DFT results

Task: estimate the r²SCAN result for a Zn atom (bonded to 4 O; 2.77 Å from the defect) at interstitial H (charge +1; as a hydroxyl; nearest metals Ga at 2.3 Å, Zn at 2.5 Å, In at 2.7 Å, Ga at 2.7 Å and Zn at 2.8 Å) in amorphous indium gallium zinc oxide with an atomic ratio of In:Ga:Zn = 2:1:1 (remark: not checked against measurements; a learned potential made the glass; without the cell's charged background, about 0.2 eV higher per unit of positive charge; with the core hole its sign may differ).
Answer: initial-state Zn 1s binding energy relative to the average for zinc in the defect-free film 0.23 eV and change in the atom's initial-state Zn 1s binding energy on introducing the defect 0.10 eV

Task: estimate the transition-state theory on rev-vdW-DF2//r2SCAN+rVV10 result for the reaction O-[C3H9Si]* + AlMe2(OiPr) → O-AlMe(OiPr)* + [C3H9Si]Me (AlMe2(OiPr) = isopropoxodimethylaluminium) at a full inhibitor layer of (dimethylamino)trimethylsilane (bound by SiMe3(NMe2) + H* → SiC3H9* + C2H7N; 2.8 per nm²) on a-SiO₂ with a surface OH coverage of 4.1 per nm² (1.45 nm² cell, gas at 10 Pa) (remark: not checked against measurements; one patch of a glass that a learned potential made; the slab has a lower form; with estimated vibrations).
Answer: log10 of the net rate per site in s⁻¹ at 150 °C, ignoring competing reactions -18.0, log10 of the net rate per site in s⁻¹ at 250 °C, ignoring competing reactions -15.4 and log10 of the net rate per site in s⁻¹ at 350 °C, ignoring competing reactions -13.6

Task: estimate the ωB97M(2)//PBE0-D3(BJ) result for the gas-phase reaction Mo(OEt)5 → Mo(OH)(OEt)4 + C2H4 (remark: not checked against measurements).
Answer: single-step barrier height in enthalpy at 298 K 228.8 kJ/mol

Task: estimate the PBEsol (partly with r2SCAN force constants) + T-matrix and Boltzmann transport result for Ta on Si's site in 4H-SiC in P63mc (4H polytype, quasi-cubic (k) Si site, charge +1, no free-carrier scattering, averaged over directions) (remark: the same calculation in r2SCAN missed its lab check on dopants that give free carriers; the defect's scattering is probably a little low; from a small supercell, whose images affect the defect strongly).
Answer: κ_lat(300 K) at a defect concentration of 1×10¹⁷ cm⁻³ 417 W m-1 K-1, κL at 300 K with 1 × 10¹⁸ defects/cm³ 373 W m-1 K-1, phonon contribution to the thermal conductivity at 300 K with 1 × 10¹⁹ defects per cm³ 270 W m-1 K-1 and phononic thermal conductivity at 300 K with 1 × 10²⁰ defects per cubic centimeter 125 W m-1 K-1